Simulation summary

Al4PAs3 in #8, -2.25% equibiaxial strain in (001), other strain components zero by GLLB-SC → hole mass (harmonic mean over directions) 0.430 m_e
CrMoO6, freestanding sheet, -0.5% in-plane biaxial strain by r²SCAN → hole mass (harmonic mean over directions) 1.142 m_e
Si3GeN4SeO in #1, ε_biax = -0.75% in the (100) plane by PBEsol (remark: doubtful) → hole mass (harmonic mean over directions) 1.440 m_e
WMoSSe3 in Pmn21, +1% biaxial strain in the (010) plane, other dimensions held by GFN1-xTB (tight binding) → hole mass (harmonic mean over directions) 1.191 m_e
CaMgSeTe in #160 by PBE → hole mass (harmonic mean over directions) 0.380 m_e, shear modulus (Hill average) 26.86 GPa, Young's modulus (Hill average) 67.57 GPa, elastic constant C11 79.83 GPa, elastic constant C12 29.77 GPa
MoSSe in #187, +2% uniaxial strain parallel to [11-20] by rev-vdW-DF2 → hole mass (harmonic mean over directions) 0.810 m_e, energy relative to the unstrained cell 4.007 meV/atom, uniaxial stress, positive in tension 3.421 GPa
InGaAl2S5O in P1, -1.5% biaxial strain in the (001) plane by r²SCAN → hole mass (harmonic mean over directions) 1.051 m_e
ScIn3O6 in R3, -2% uniaxial strain along [11-20] by PBEsol (remark: doubtful) → hole mass (harmonic mean over directions) 1.814 m_e